DFT results

Calculations on the elementary step CH₃CH₂OH* → CH₃CH₂O* + H* on PF₃-covered Ir(111) with 2.9 preadsorbed PF₃ per nm² (lateral cell area: 1.03 nm²) with rev-vdW-DF2 yield a stretched O-H bond length in the TS geometry (bond breaking) of 1.45 Å, a ν‡ (magnitude of the imaginary frequency, fixed slab) of 901 cm⁻¹, a q_ads(TS), net Bader charge of -0.17 e and a change in forward activation energy on including zero-point energy of -0.22 eV. Calculations on the cleavage of adsorbed CH₃CH(CH₃)OH to adsorbed CH₃CH(CH₃)O plus adsorbed H on Mo(110) precovered to 1.1 PhMe per nm² (lateral cell area: 1.75 nm²) with rev-vdW-DF2 yield a stretched O-H bond length in the TS geometry (bond breaking) of 1.18 Å, a ν‡ (magnitude of the imaginary frequency, fixed slab) of 1052 cm⁻¹, a q_ads(TS), net Bader charge of -0.39 e and a change in forward activation energy on including zero-point energy of -0.17 eV. Calculations on CHOH* → HCO* + H* on the Mo/Si-terminated (110) surface of tetragonal MoSi₂ with rev-vdW-DF2 yield a stretched O-H bond length in the TS geometry (bond breaking) of 1.34 Å, a ν‡ (magnitude of the imaginary frequency, fixed slab) of 1228 cm⁻¹, a q_ads(TS), net Bader charge of -1.27 e and a change in forward activation energy on including zero-point energy of -0.17 eV.